A Sn-on-Al substitution (SnAl) in tetragonal Al4BaZn3 (space group #123) (on 1 of 16 sublattice sites) was studied in GGA-PBEsol, where its density of states within about 0.4 eV of the Fermi level equals 0.334 states/eV per atom. Within HSE, a Te-on-P substitution (TeP) in tetragonal GeHg2P4Si (space group #82) (on 1 of 20 sublattice sites) (remark: doubtful: the k-mesh, or the interpolation on it, may be too coarse) is found to have a calculated widest gap near the Fermi level of 1.228 eV. tetragonal CoMo6Pt (space group #123) was studied in SCAN+rVV10, where its density of states within about 0.4 eV of the Fermi level equals 0.951 states/eV per atom. Within r²SCAN, a Sb-on-P substitution (SbP) in hexagonal AuCaP (space group #194) (on 1 of 8 sublattice sites) is found to have a substitution energy of 0.6 eV. tetragonal Ga2LaPdRh (space group #119) was studied in r2SCAN+SOC, where its density of states within about 0.4 eV of the Fermi level equals 0.589 states/eV per atom. A neutral P self-interstitial (P(i)) in hexagonal GaN2PZr4 (space group #187) (supercell of 32 atoms) was studied in r2SCAN+SOC, where its density of states within about 0.4 eV of the Fermi level equals 0.305 states/eV per atom. Within v2-sregTM, orthorhombic Cr2Hf2N5Ti (space group #44) is found to have a density of states within about 0.4 eV of the Fermi level of 0.372 states/eV per atom, a spin polarisation near the Fermi level of -6.91 % and a largest spin moment on one atom of 2.488 μB. Within GGA-PBEsol, cubic InPtZnZr (110) (space group #216) (slab thickness = 6.9 Å) is found to have a surface energy of 1.2 J/m2. tetragonal Cu2MnRh5 (space group #139) was studied in PET-OMat-S (machine-learned potential), where its lowest optical phonon at the zone centre (negative if imaginary) equals 117.8 cm⁻¹. Within EV93, tetragonal Bi4TeY5 (space group #87) (remark: doubtful) is found to have a density of states within about 0.4 eV of the Fermi level of 0.304 states/eV per atom. Within vdW-DF-C09, a neutral Se self-interstitial (Se(i)) in rhombohedral P3SSe4Y8 (space group #166) (32-atom simulation cell, with respect to the elemental phases) (remark: doubtful: it includes the strain energy of another functional's geometry) is found to have a formation energy of 2.3 eV. In the lab, undoped CaCl2 (Pnnm) shows a band gap of 10.5 eV (single crystal, XPS and quantum yield). A Bi-on-Ca substitution (BiCa) in alpha-PbO2-type calcium chloride (on 1 of 8 sublattice sites) was studied in r2SCANh, where its calculated widest gap near the Fermi level equals 2.852 eV, its calculated gap between filled and empty levels equals 1.927 eV, its net spin moment of the cell equals 1 μB and its largest spin moment on one atom equals 0.442 μB.